Q: What does r²SCAN-D4/SMD//B3LYP-D4 give for Ge cluster model GeH2(OH)-GeH3 undergoing Ge-Ge oxidation by peroxyacetic acid in water (microsolvated by 3 additional H2O, c(etchant) = 1 mol/L, oxidation in multiple steps) (remark: this method missed its lab check)?
A: The ΔGRC relative to isolated reactants (T = 25 °C) is 18.4 kJ/mol, the relative Gibbs free energy of TS1 (Ge-O bond forming and 4 H transfers, 25 °C, separated reactants set to zero) is 63.6 kJ/mol, the Gibbs free energy of the intermediate (adduct) relative to the separated reactants at 25 °C is 18.3 kJ/mol, the relative Gibbs energy of TS2 at 25 °C (forming Ge–O, breaking Ge–Ge and O–O, 4 H transfers, separated reactants = 0) is 59.4 kJ/mol and the G(product complex) − G(separated reactants) at 25 °C is -350.9 kJ/mol.

Task: estimate the r²SCAN-D4/SMD//B3LYP-D4 result for the aqueous cleavage of the Zr-N bond of Zr(OH)3-NHZr(OH)3 (a cluster model of the oxidised surface of a nitride of Zr) by H3PO4 (3 further explicit waters, etchant at 1 mol/L, a path on which the metal first binds the new group) (remark: this method missed its lab check; includes the metal's uptake of water; the metal may hold too few waters; forms with a further bridge, which can be much lower, were left out).
Answer: ΔGRC relative to isolated reactants (T = 25 °C) -151.0 kJ/mol, relative Gibbs energy of TS1 (Zr-O formation, 25 °C, separated reactants taken as zero) -151.6 kJ/mol, relative Gibbs energy ΔG of the intermediate (bond uncleaved, incoming non-water group bound to the metal, 25 °C, separated reactants as zero) -188.3 kJ/mol and G(product complex) − G(separated reactants) at 25 °C -226.9 kJ/mol

Q: What does ωB97M-V/C-PCM//B3LYP-D4 give for the aqueous oxidation of the Si-Si bond of Si(SiH3)(NH2)(OH)-SiH3 (a cluster model of silicon with nitrogen) by H2O2 (microsolvated by 3 additional H2O, c(etchant) = 1 mol/L, oxidation in multiple steps) (remark: this method missed its lab check)?
A: The ΔGRC relative to isolated reactants (T = 25 °C) is 35.8 kJ/mol, the relative Gibbs free energy of TS1 (Si-O bond forming and 4 H transfers, 25 °C, separated reactants set to zero) is 68.6 kJ/mol, the Gibbs free energy of the intermediate (adduct) relative to the separated reactants at 25 °C is -10.4 kJ/mol, the G(TS2) − G(separated reactants) for Si–O bond making, Si–Si and O–O bond breaking and H transfer at 25 °C is 52.1 kJ/mol and the G(product complex) − G(separated reactants) at 25 °C is -544.4 kJ/mol.

Task: estimate the r²SCAN-D4/SMD//B3LYP-D4 result for Si–Si acid hydrolysis of Si(SiH3)2(OH)-SiH3 (silicon cluster model, aqueous, with H3O⁺) (1 M etchant, +3 explicit H2O, direct reaction, no adduct formed) (remark: this method missed its lab check; probably too high, as the hydronium must stay beside the bond).
Answer: ΔGRC relative to isolated reactants (T = 25 °C) 24.8 kJ/mol, ΔG‡ relative to separated reactants (Si-O forming, Si-Si breaking, 3 H transfers, 25 °C) 158.2 kJ/mol and G(product complex) − G(separated reactants) at 25 °C -38.5 kJ/mol

Task: estimate the ωB97M-V/SMD//B3LYP-D4 result for the aqueous cleavage of the Si-F bond of Si(OH)3-F by water (helped by F⁻) (3 further explicit waters, etchant at 1 mol/L, associative path) (remark: this method missed its lab check).
Answer: ΔGRC relative to isolated reactants (T = 25 °C) 2.7 kJ/mol, relative Gibbs energy of TS1 (Si-O formation, 25 °C, separated reactants taken as zero) 33.3 kJ/mol, free-energy difference at 25 °C (first intermediate, an adduct, minus separated reactants) 28.5 kJ/mol, Gibbs free energy of the second intermediate (adduct) relative to the separated reactants at 25 °C 32.0 kJ/mol, Gibbs energy ΔG at 25 °C of transition state 3 (silicon–fluorine bond cleavage accompanied by hydrogen transfer) referenced to infinitely separated reactants 54.8 kJ/mol and G(product complex) − G(separated reactants) at 25 °C 23.3 kJ/mol

Q: What does ωB97M-V/C-PCM//B3LYP-D4 give for the aqueous Ge(OH)3-OSiH3 + HCl reaction (Ge–O cleavage, SiGe oxide cluster model) (3 additional explicit water molecules, 1 M preassociated etchant, associative pathway) (remark: this method missed its lab check)?
A: The ΔGRC relative to isolated reactants (T = 25 °C) is 17.4 kJ/mol, the relative Gibbs energy of TS1 (Ge-Cl formation, 25 °C, separated reactants taken as zero) is 23.5 kJ/mol, the free-energy difference at 25 °C (first intermediate, an adduct, minus separated reactants) is 15.8 kJ/mol, the Gibbs energy ΔG at 25 °C of transition state 2 (2 hydrogen transfers) referenced to infinitely separated reactants is 26.5 kJ/mol, the Gibbs free energy of the second intermediate (adduct) relative to the separated reactants at 25 °C is 22.6 kJ/mol and the Gibbs free energy of TS3 (Ge-O bond cleavage) relative to the separated reactants at 25 °C is 23.5 kJ/mol.

Task: estimate the ωB97M-V/C-PCM//B3LYP-D4 result for the aqueous-phase reaction of OH⁻ with the hydrogen-terminated Si9 cluster of Si(100) that cleaves the SiF-Si bond under the surface dimer (plus 3 explicit H2O, etchant conc. 1 M, proceeding associatively) (remark: this method missed its lab check).
Answer: ΔGRC relative to isolated reactants (T = 25 °C) 41.8 kJ/mol, G(TS1) − G(separated reactants) for Si–O bond formation with H transfer at 25 °C 37.6 kJ/mol, free-energy difference at 25 °C (first intermediate, an adduct, minus separated reactants) -29.9 kJ/mol, free energy of the second transition state (Si–Si bond breaking) with respect to the isolated reactants at 25 °C -12.7 kJ/mol, Gibbs energy of the 2nd intermediate with respect to the infinitely separated reactants at 25 °C (bond ruptured, new group attached to the centre) -23.4 kJ/mol and G_rel of the 3rd TS (H transfer, T = 25 °C, zero at separated reactants) -10.8 kJ/mol

Q: What does ωB97M-V/C-PCM//B3LYP-D4 give for the aqueous cleavage of the Si-O bond of Si(CH3)3-OSiH3 (a cluster model of a low-k organosilicate) by acetic acid (plus 3 explicit H2O, etchant conc. 1 M, proceeding associatively) (remark: this method missed its lab check)?
A: The ΔGRC relative to isolated reactants (T = 25 °C) is 34.1 kJ/mol, the relative Gibbs energy of TS1 (Si-O formation, 25 °C, separated reactants taken as zero) is 133.8 kJ/mol, the Gibbs free energy of the intermediate (adduct) relative to the separated reactants at 25 °C is 126.7 kJ/mol and the G(product complex) − G(separated reactants) at 25 °C is 57.7 kJ/mol.

Task: estimate the ωB97M-V/C-PCM//B3LYP-D4 result for the aqueous cleavage of the Si-O bond of Si(OSiH3)2(CH3)-OSiH3 (a cluster model of a low-k organosilicate) by HF (3 further explicit waters, etchant at 1 mol/L, associative path) (remark: this method missed its lab check).
Answer: ΔGRC relative to isolated reactants (T = 25 °C) 35.7 kJ/mol, relative Gibbs free energy of TS1 (Si-F bond forming and 2 H transfers, 25 °C, separated reactants set to zero) 84.5 kJ/mol, Gibbs free energy of the intermediate (adduct) relative to the separated reactants at 25 °C 79.6 kJ/mol and G(product complex) − G(separated reactants) at 25 °C 30.8 kJ/mol

Q: What does ωB97M-V/SMD//B3LYP-D4 give for MoO3 etching in water (cluster MoO2(OH)-OMoO2OH, Mo-O bond broken by 2 HF) (route starting with metal binding of the new group, in 1 M pre-associated etchant with 3 extra explicit solvent waters) (remark: this method missed its lab check; includes the metal's uptake of water; the metal may hold too few waters; forms with a further bridge, which can be much lower, were left out)?
A: The ΔGRC relative to isolated reactants (T = 25 °C) is 28.6 kJ/mol, the relative Gibbs energy of TS1 (Mo-F formation, 25 °C, separated reactants taken as zero) is 39.3 kJ/mol, the free-energy difference at 25 °C (first intermediate, with the bond intact and a non-water entering group attached to the metal, minus separated reactants) is -0.7 kJ/mol, the Gibbs free energy ΔG at 25 °C of the second transition state, in which the Mo–F bond forms and hydrogen is transferred, referenced to infinitely separated reactants is 5.6 kJ/mol, the Gibbs free energy of the second intermediate (bond intact, new non-water ligand on the metal) relative to the separated reactants at 25 °C is -23.0 kJ/mol and the G_rel of the 3rd TS (H transfer, T = 25 °C, zero at separated reactants) is -13.5 kJ/mol.

Task: estimate the ωB97M-V/C-PCM//B3LYP-D4 result for the aqueous cleavage of the Si-Si bond of Si(OSiH3)2(SiH3)-SiH3 (a cluster model of silicon under its native oxide) by OH⁻ (3 further explicit waters, etchant at 1 mol/L, associative path) (remark: this method missed its lab check).
Answer: ΔGRC relative to isolated reactants (T = 25 °C) 43.0 kJ/mol, free-energy difference at 25 °C (first intermediate, an adduct, minus separated reactants) -2.7 kJ/mol, free energy of the second transition state (Si–Si bond breaking) with respect to the isolated reactants at 25 °C 0.6 kJ/mol, Gibbs energy of the 2nd intermediate with respect to the infinitely separated reactants at 25 °C (bond ruptured, new group attached to the centre) -24.6 kJ/mol, G_rel of the 3rd TS (H transfer, T = 25 °C, zero at separated reactants) -22.0 kJ/mol and G(product complex) − G(separated reactants) at 25 °C -133.3 kJ/mol

Q: What does LC-ωPBE-D3(BJ)/SMD//B3LYP-D4 give for cleavage of the Si–O bond in Si(CH3)2(OH)-OH, a molecular model of low-k organosilicate glass, by the HF2⁻ ion in water (plus 3 explicit H2O, etchant conc. 1 M, proceeding associatively) (remark: this method missed its lab check)?
A: The ΔGRC relative to isolated reactants (T = 25 °C) is 21.1 kJ/mol, the G(TS1) − G(separated reactants) for Si–F bond formation with H transfer at 25 °C is 69.1 kJ/mol, the Gibbs free energy of the intermediate (adduct) relative to the separated reactants at 25 °C is 55.1 kJ/mol, the ΔG‡(TS2) with respect to the separated reactants for Si–O bond scission at 25 °C is 57.6 kJ/mol and the G(product complex) − G(separated reactants) at 25 °C is 15.4 kJ/mol.

Task: estimate the LC-ωPBE-D3(BJ)/SMD//B3LYP-D4 result for the oxidation of the Si–H bond in the SiGe cluster model SiH(GeH3)F–H by HO2⁻ in water (microsolvated by 3 additional H2O, c(etchant) = 1 mol/L, oxidation in multiple steps) (remark: this method missed its lab check).
Answer: ΔGRC relative to isolated reactants (T = 25 °C) 21.5 kJ/mol, Gibbs free energy of the intermediate (adduct) relative to the separated reactants at 25 °C -31.9 kJ/mol, relative Gibbs energy of TS2 at 25 °C (forming H-O, breaking Si-H and O-O, transferring H, separated reactants = 0) 60.1 kJ/mol and G(product complex) − G(separated reactants) at 25 °C -459.4 kJ/mol

Q: What does PBE0-D3(BJ)/SMD//B3LYP-D4 give for the aqueous cleavage of the Ge-O bond of GeCl(OH)2-OGeH3 (a cluster model of GeO2) by HF (3 further explicit waters, etchant at 1 mol/L, associative path) (remark: this method missed its lab check)?
A: The ΔGRC relative to isolated reactants (T = 25 °C) is 13.6 kJ/mol, the relative Gibbs free energy of TS1 (Ge-F bond forming and 2 H transfers, 25 °C, separated reactants set to zero) is 33.2 kJ/mol, the free-energy difference at 25 °C (first intermediate, an adduct, minus separated reactants) is 13.9 kJ/mol, the G(TS2) − G(separated reactants) for H transfer at 25 °C is 15.9 kJ/mol, the Gibbs free energy of the second intermediate (adduct) relative to the separated reactants at 25 °C is 15.8 kJ/mol and the Gibbs free energy of TS3 (Ge-O bond cleavage) relative to the separated reactants at 25 °C is 37.3 kJ/mol.

Task: estimate the PBE0-D3(BJ)/SMD//B3LYP-D4 result for the oxidation of the Ge–H bond in Ge(OH)3-H by HO2⁻ in water (microsolvated by 3 additional H2O, c(etchant) = 1 mol/L, oxidation in multiple steps) (remark: this method missed its lab check).
Answer: ΔGRC relative to isolated reactants (T = 25 °C) -6.4 kJ/mol, relative Gibbs energy of TS1 (Ge-O formation, 25 °C, separated reactants taken as zero) 19.4 kJ/mol, Gibbs free energy of the intermediate (adduct) relative to the separated reactants at 25 °C 1.7 kJ/mol, Gibbs free energy of TS2 (H–O bond formation, Ge–H and O–O bond cleavage) relative to the separated reactants at 25 °C 78.9 kJ/mol and G(product complex) − G(separated reactants) at 25 °C -372.6 kJ/mol

Q: What does ωB97M-V/SMD//B3LYP-D4 give for the aqueous cleavage of the Si-Si bond of Si(SiH3)2F-SiH3 (a cluster model of silicon) by water (3 further explicit waters, in pure water, associative path) (remark: this method missed its lab check)?
A: The ΔGRC relative to isolated reactants (T = 25 °C) is 14.5 kJ/mol, the Gibbs free energy of the intermediate (adduct) relative to the separated reactants at 25 °C is 74.3 kJ/mol, the ΔG(TS2) vs. separated reactants (Si–Si cleavage, 2 H transfers, 25 °C) is 101.9 kJ/mol and the G(product complex) − G(separated reactants) at 25 °C is -74.4 kJ/mol.

Task: estimate the ωB97M-V/C-PCM//B3LYP-D4 result for the aqueous cleavage of the Ge-Si bond of Ge(OSiH3)3-SiH3 (a cluster model of SiGe under its native oxide) by water (direct reaction in pure water with 3 more waters included explicitly, no intermediate adduct) (remark: this method missed its lab check).
Answer: ΔGRC relative to isolated reactants (T = 25 °C) 30.1 kJ/mol, ΔG(separated reactants → TS, 25 °C) for concerted Ge–O formation, Ge–Si cleavage and H transfer 192.7 kJ/mol and G(product complex) − G(separated reactants) at 25 °C 16.3 kJ/mol

Q: What does DLPNO-CCSD(T)/CBS//B3LYP-D4 plus ωB97M-V/SMD solvation give for aqueous Ge–H oxidation of Ge, modeled by the cluster GeH(GeH3)2-H, with HO2⁻ as the oxidizing agent (one-step oxidation pathway at c_etchant = 1 M, model with 3 additional explicit H₂O) (remark: this method missed its lab check)?
A: The ΔGRC relative to isolated reactants (T = 25 °C) is 19.8 kJ/mol, the ΔGTS vs. isolated reactants (Ge–O + H–O formation, Ge–H + O–O scission, T = 25 °C) is 107.2 kJ/mol and the G(product complex) − G(separated reactants) at 25 °C is -343.8 kJ/mol.

Q: What does LC-ωPBE-D3(BJ)/SMD//B3LYP-D4 give for the breaking of the Si-C bond in a cluster model of SiC or SiCO, Si(OH)3-CH2SiH3, by H2O in the aqueous phase (1 further explicit water, in pure water, direct path with no adduct) (remark: this method missed its lab check)?
A: The ΔGRC relative to isolated reactants (T = 25 °C) is 15.3 kJ/mol, the Gibbs energy of the transition state relative to the separated reactants (Si-O forms, Si-C breaks and H transfer, 25 °C) is 201.5 kJ/mol and the G(product complex) − G(separated reactants) at 25 °C is -56.4 kJ/mol.

Task: estimate the PBE0-D3(BJ)/SMD//B3LYP-D4 result for the aqueous reaction Zn(OH)(H2O)2-OIn(OH)2(H2O) + HCl (Zn-O scission, cluster model of In, Ga, Zn or Sn oxide, e.g. IGZO, ITO) (route starting with metal binding of the new group, in 1 M pre-associated etchant with 3 extra explicit solvent waters) (remark: this method missed its lab check; includes the metal's uptake of water; the metal may hold too few waters; forms with a further bridge, which can be much lower, were left out).
Answer: ΔGRC relative to isolated reactants (T = 25 °C) -59.8 kJ/mol, relative Gibbs energy of TS1 (Zn-Cl formation, 25 °C, separated reactants taken as zero) -49.4 kJ/mol, relative Gibbs energy ΔG of the intermediate (bond uncleaved, incoming non-water group bound to the metal, 25 °C, separated reactants as zero) -82.5 kJ/mol, ΔG‡(TS2) with respect to the separated reactants for Zn–O bond scission at 25 °C -50.9 kJ/mol and G(product complex) − G(separated reactants) at 25 °C -77.8 kJ/mol

Task: estimate the ωB97M-V/C-PCM//B3LYP-D4 result for aqueous-phase Ge–H bond breaking induced by HF2⁻ in the GeH(SiH3)(OH)–H cluster representing SiGe (plus 3 explicit H2O, etchant conc. 1 M, proceeding associatively) (remark: this method missed its lab check).
Answer: ΔGRC relative to isolated reactants (T = 25 °C) 23.4 kJ/mol, relative Gibbs free energy of TS1 (Ge-F bond forming and 2 H transfers, 25 °C, separated reactants set to zero) 46.9 kJ/mol, Gibbs free energy of the intermediate (adduct) relative to the separated reactants at 25 °C 34.0 kJ/mol, ΔG‡ of TS2 (Ge–H scission with H transfer, 25 °C) measured from the separated reactants 118.5 kJ/mol and G(product complex) − G(separated reactants) at 25 °C -12.0 kJ/mol

Q: What does PBE0-D3(BJ)/SMD//B3LYP-D4 give for the aqueous cleavage of the Si-N bond of Si(NH2)2(OH)-NHSiH3 (a cluster model of silicon nitride) by NH2OH (by its O) (plus 3 explicit H2O, etchant conc. 1 M, proceeding associatively) (remark: this method missed its lab check)?
A: The ΔGRC relative to isolated reactants (T = 25 °C) is 11.9 kJ/mol, the relative Gibbs energy of TS1 (Si-O formation, 25 °C, separated reactants taken as zero) is 55.7 kJ/mol, the free-energy difference at 25 °C (first intermediate, an adduct, minus separated reactants) is 14.9 kJ/mol, the Gibbs free energy of the second intermediate (adduct) relative to the separated reactants at 25 °C is -7.7 kJ/mol, the TS3 Gibbs energy vs. free reactants (2 H transfers, 25 °C) is 49.3 kJ/mol and the ΔG(separated reactants → adduct IM3) at 25 °C is 30.3 kJ/mol.

Q: What does r²SCAN-D4/SMD//B3LYP-D4 give for the aqueous cleavage of the Hf-O bond of HfF3-OSi(OH)3 (a cluster model of a silicate of Hf) by OH⁻ (3 further explicit waters, etchant at 1 mol/L, hydrolysis) (remark: this method missed its lab check; includes the metal's uptake of water; the metal may hold too few waters; forms with a further bridge, which can be much lower, were left out)?
A: The ΔGRC relative to isolated reactants (T = 25 °C) is -138.6 kJ/mol and the G(product complex) − G(separated reactants) at 25 °C is -123.8 kJ/mol.

Q: What does ωB97M-V/C-PCM//B3LYP-D4 give for the aqueous cleavage of the Ti-N bond of Ti(NH2)3-NHTi(NH2)3 (a cluster model of a nitrogen-rich nitride of Ti) by HF2⁻ (3 additional explicit water molecules, 1 M etchant, pathway in which the metal first binds the incoming group) (remark: this method missed its lab check; includes the metal's uptake of water; the metal may hold too few waters; forms with a further bridge, which can be much lower, were left out)?
A: The ΔGRC relative to isolated reactants (T = 25 °C) is -320.4 kJ/mol, the relative Gibbs energy of TS1 (Ti-F formation, 25 °C, separated reactants taken as zero) is -297.4 kJ/mol, the relative Gibbs energy ΔG of the intermediate (bond uncleaved, incoming non-water group bound to the metal, 25 °C, separated reactants as zero) is -341.5 kJ/mol, the ΔG‡(TS2) with respect to the separated reactants for Ti–N bond scission at 25 °C is -309.7 kJ/mol and the G(product complex) − G(separated reactants) at 25 °C is -341.2 kJ/mol.